According to r²SCAN+rVV10, a surface Hf atom (bonded to 6 O, and to Cl of the adsorbate; 3.1 Å below the adsorbate-free surface's top heavy atom) beside intact adsorbed GeCl4 on amorphous HfO2 surface at a coverage of 6.7 OH per nm² (coverage 0.84 per nm²) (remark: one small patch, and a learned potential made the glass; at best metastable, as a reacted form is lower) has a minimum Hf–O bond length of 2.05 Å, a length of the longest hafnium–oxygen bond of 2.21 Å and a Hf–Cl bond length to the adsorbate of 2.71 Å.

According to r²SCAN+rVV10, a Hf atom (bonded to 4 O, and to Mo of the surface) of intact adsorbed Hf(OtBu)4 on bare Mo(110) (coverage 0.65 per nm²) has a minimum Hf–O bond length of 1.94 Å, a length of the longest hafnium–oxygen bond of 2.17 Å, a Hf–Mo bond length to the surface of 2.78 Å and a height h above the top non-H atom of the adsorbate-free slab of 2.4 Å.